First-principles data

compound	symmetry	case	functional	remark	result
zinc-blende ZnS	F-43m, no. 216	Ag_Zn–Al_Zn complex, most favourable atomic arrangement for each defect charge	r2SCAN	not checked against measurements	lowest principal elastic dipole moment at charge 0 (positive sign: defect expands the lattice) 3.6 eV; P_2 (q = 0), elastic dipole tensor eigenvalue with P_1 ≤ P_2 ≤ P_3 (positive for expansion) 3.8 eV; largest eigenvalue of the defect force-dipole tensor at charge 0 (positive when the defect expands the lattice) 4.1 eV
MoO adsorbed on Si-terminated Mo3Si(110) precovered with 11.8 O per nm²	-	1.35 nm² cell	optB88-vdW//rev-vdW-DF2	the same calculation in rev-vdW-DF2 missed its lab check on clean surfaces; the surface itself rearranges; the layer rearranges into a higher form than its reference, and a lower one may exist; the layer has a lower arrangement that the search missed; the clean surface was searched harder than the layer	ΔΔE_ads vs. clean surface (positive = weaker binding) 0.46 eV
reconstructed amorphous InGaZnO4 with OH, plus 3.4 HCl per nm²	-	recoil ejection of Cl from the surface, 5.656 eV primary knock-on atom Cl in the topmost position, 1 Cl–Zn bond to the slab, directed along the normal toward vacuum, 1.16 nm² cell, 0 K, one simulation	r2SCAN molecular dynamics	the fragment may still share charge with the slab where its flight was stopped; a learned potential made the glass	potential energy gain after 89.8 fs 3.79 eV
a 3-atom Ta cluster on Pt(111)	-	lowest flat-lying form	r2SCAN+rVV10	the program warned about an electronic state	shortest Ta-Ta distance in the cluster 2.72 Å; distance to the nearest surface Pt atom 2.53 Å; cluster net charge from Bader analysis 2.84 e; m_s of the cluster (Hirshfeld, net) 1.2 μ_B; E_adh (vs. isolated cluster at its as-adsorbed geometry, positive if bound) 15.25 eV
rutile TiO2	P42/mnm, no. 136	Ta_Ti defect, charge 0, spin 1/2, about C2v symmetry, nucleus: Ti with 6 O at 2.00 to 2.03 Å, with the most spin	PBEsol on HSE06 geometries	not checked against measurements; the defect's images may have set the spin's place	⁴⁷Ti quadrupolar coupling constant 10.2 MHz
SiH2I2* dissociation into SiH2I* and I* on Si-terminated NbSi2(10-12) with 9.1 preadsorbed Cl atoms per nm²	-	lateral cell area: 1.53 nm²	rev-vdW-DF2	this method missed its lab check on clean surfaces' barriers; the layer has a lower arrangement that the search missed; the surface itself rearranges; counts from the reactant's rearranged layer; the top may be too high, as its layer is in a higher form than the reactant's; the search may have missed a lower arrangement of the layer; may include a further rebuilding of the surface	E_a,app (from the gas-phase reactant) 2.33 eV
N-doped tetragonal (P42/nmc) HfO2 with N on 3.12% of anion sites and charge-compensating O vacancies on 1.56% of O sites	-	lattice-matched to the (111) plane of the polar phase at -2% biaxial strain, in its own lowest-energy orientation, Hf32O61N2 supercell	r2SCAN+rVV10	this method missed its lab check; the tetragonal cell is distorted, and is tetragonal only on average	ΔE vs. polar Pca21 film 27.9 meV per formula unit
amorphous In-Zn mixed oxide with a molar In-to-Zn ratio of 1:5	-	O atom (bonded to 1 In and 3 Zn; 2.98 Å from the defect) at an O vacancy holding one H (charge +1; as H on metal; the missing O was bonded to 2 In and 2 Zn; nearest metals Zn at 1.9 Å, In at 2.2 Å, In at 2.4 Å, Zn at 2.7 Å and Zn at 3.6 Å)	LAK on r2SCAN geometries	such values missed their lab check; a learned potential made the glass	electric quadrupole coupling constant C_Q of the O-17 nucleus 2.02 MHz
4H-SiC	-	O_C–Ti_Si complex, 4H polytype, charge +2, on the C site with 4 Si at 1.88 to 1.90 Å and the Si site with 4 C at 1.88 to 1.89 Å, atom: C with 3 Si at 1.87 to 1.88 Å and 1 Ti at 1.97 Å, 2.0 Å from the defect	r2SCAN ΔSCF	such values missed their lab check	C 1s XPS chemical shift vs. the equivalent site in the defect-free crystal 0.45 eV; ΔE_B(C 1s) relative to the perfect-crystal C site average 0.42 eV; initial-state contribution to the C 1s core-level shift relative to the same site in the perfect crystal 0.64 eV; screening contribution to the C 1s binding-energy shift with respect to the corresponding site in the pristine crystal -0.19 eV
GaN	-	N_i–N_i complex, charge +1, C1 symmetry, local vibrational mode: the 3rd highest of 7, shared by the defect's N and N	r2SCAN	-	harmonic vibrational wavenumber 1083 cm^-1; harmonic wavenumber ν̃ with both of the defect's nitrogen-14 atoms replaced by nitrogen-15 1062 cm^-1; harmonic LVM frequency (¹⁵N instead of ¹⁴N on one atom 1.40 Å away from the defect nitrogen) 1069 cm^-1
Si	-	C_Si–Co_i complex, total spin moment of 2 μB in the +1 charge state and 1 μB in the 0 charge state	HSE06	the pair isn't bound at some charges; such values missed their lab check	emission linewidth at 0 K for hole capture by the 0 charge state 0.15 eV
the reaction SiH2I2* → SiH2I* + I* on Si-terminated CoSi2(111) precovered with 6.3 I per nm²	-	1.12 nm² cell	rev-vdW-DF2	this method missed its lab check on clean surfaces' barriers; the layer has a lower arrangement that the search missed; a lower path may have been missed	intrinsic activation energy of the surface step, from the adsorbed reactant 1.10 eV; E_a,app (from the gas-phase reactant) 0.58 eV
aqueous conversion of [Ce(CO3)(H2O)7]⁺ (capped square antiprismatic, doublet, ligand bound by 2 O) to [Ce(HCO3)(OH)(H2O)5]⁺ (capped trigonal prismatic, doublet, ligand bound by 1 O, protonated at O)	-	balanced by liquid water; ligand, in any protonation state: carbonate	LC-ωPBE-D3(BJ)/SMD//B3LYP-D4 with no outer waters	not checked against measurements	Gibbs energy change under standard-state conditions at 25 °C 16.5 kJ mol⁻¹
reaction NiCp(NO)* → Ni(NO)* + (Cp)* on Ni-terminated δ-Ni2Si(100) (axes b < a < c) precovered with 22.9 Ni per nm²	-	lateral cell area: 1.05 nm²	harmonic transition-state theory on r2SCAN+rVV10//rev-vdW-DF2	the same calculation in rev-vdW-DF2 missed its lab check on clean surfaces' barriers; the saddle has no imaginary mode on a rigid slab; may include the slab's own magnetism; may be too fast, as any rise to the separated fragments isn't counted	log10 of the reactive uptake coefficient per gas-surface collision at T = 300 °C 0.0
clean α-Al2O3(0001)	-	Cl atom (bonded to W, and to Al of the surface; one of 2 alike) of intact adsorbed WOCl4, coverage = 0.73/nm2	PBEsol ΔSCF on r2SCAN+rVV10 geometries	its lab check passed, but had no case like this; partly dissociated, with a bond stretched by over 18%; at best metastable, as a reacted form is lower; a bond of the surface opens	BE(Cl 2p3/2) relative to E_vac of the surface prior to adsorption (single-line experimental calibration) 204.69 eV
Si40O70 model of amorphous SiOₓ with x = 1.75	-	reaction Si-Si + HBr → Si-Br + H-Si of one molecule with one Si-Si bond, a single Si–Si bond, 2.3 Å, chosen for a low product, whose attacked Si has 3 O and 1 Si nearest neighbours and whose leaving Si has 3 O and 1 Si at angles of 110°, 110° and 111° to it	r2SCAN on r2SCAN+rVV10 geometries	the same calculation in r2SCAN+rVV10 missed its lab check on reaction energies; the glass is a bond-switching model	E(product) − E(empty glass) − E(free molecule) -0.45 eV
the reaction Al(CH3)3* → Al(CH3)2* + CH3* on Al/Rh-terminated RhAl(110) precovered with 15.8 Rh per nm²	-	1.01 nm² cell	optB88-vdW//rev-vdW-DF2	the same calculation in rev-vdW-DF2 missed its lab check on clean surfaces' barriers; a bond is so stretched that an adsorbate may be little more than its pieces; an adsorbed state may be short-lived; it may split as it lands; only an estimate, as no saddle converged; further bonds break past the saddle	intrinsic activation energy of the surface step, from the adsorbed reactant 0.08 eV
splitting of adsorbed AlH(CH3)2 into adsorbed Al(CH3)2 and one hydrogen adatom on Al-terminated Al3Ti(110) with aluminum predeposited at an areal density of 17.1 atoms/nm²	-	lateral cell area: 1.4 nm²	optB88-vdW//rev-vdW-DF2	the same calculation in rev-vdW-DF2 missed its lab check on clean surfaces' barriers	intrinsic activation energy of the surface step, from the adsorbed reactant 0.52 eV; E_a of the reverse step, with the products adsorbed apart as the reference 0.21 eV; E_a,app (from the gas-phase reactant) -0.72 eV; change in apparent activation energy relative to the clean surface, both measured from the gas phase 0.33 eV
6-atom Nb cluster on TiN(111) capped by 1 ML NH occupying the N sites of the following layer	-	prior to any reaction with the substrate	r2SCAN+rVV10	this method missed its lab check; a larger cell may hold a lower, longer shape; rests on an intact structure that is metastable against reacting with the surface; an idealized termination; the flat form isn't level	total energy difference, heaped or upright configuration minus flat-lying configuration -3.47 eV
adsorbed Al(CH3O)I2 on the Al-terminated ZrAl3(110) slab in the D0₂₃ structure	-	-	rev-vdW-DF2	-	zero-point energy change on adsorption (ΔZPE) 0.02 eV; net adsorbate charge (Bader partitioning of the electron density) -1.18 e; Δφ on adsorption at 1.47 nm² per adsorbate 0.05 eV; harmonic ν_max of the adsorbate 3013 cm^-1
hydroxylated (101) face of α-cristobalite SiO2 with 4.9 OH nm⁻² present as single silanols	-	band of the Si-O stretch of OH bonded to Si (mixed with the motion of the slab's own bonds; bend of OH bonded to Si; one mode per cell) at the reacting site before the step O-Hf(C5H5)(NMe2)(OH)* + H2O → O-Hf(C5H5)(OH)2* + HNMe2 (earlier: HfCp(NMe2)3 binds at O-H and loses NMe2 as HNMe2, then H2O replaces the grafted group's NMe2 with OH, releasing HNMe2), A_cell = 1.6 nm²	r2SCAN+rVV10	such values missed their lab check in r2SCAN+rVV10	ω_harm 945 cm^-1; ω_harm (D in place of H) 917 cm^-1
lone H adatom on an octahedrally coordinated (1T) SnS2 monolayer	-	-	r2SCAN+rVV10	may depend on the cell and k-mesh	nearest S neighbor distance in the transition-state geometry of the most favorable hop 1.67 Å; vertical distance above the clean surface's outermost atom at the saddle of the minimum-barrier hop 0.37 Å; Bader charge at the saddle point of the lowest-barrier hop 0.19 e; absolute value of the Hirshfeld-projected spin moment on the adatom, easiest-hop TS 0.02 μ_B
gaseous HfMe4	-	name: tetramethylhafnium	binary-encounter-Bethe (BEB) theory on G0W0 levels//ωB97X-D3(BJ)	not checked against measurements	total electron-impact ionization cross section at the peak 18.8 Å²; electron energy at the ionization cross section maximum 68 eV
Ni_W-V_Se defect pair in a free-standing 2H-WSe2 monolayer	-	-	rev-vdW-DF2	-	stable charge state at midgap Fermi level 0.00 e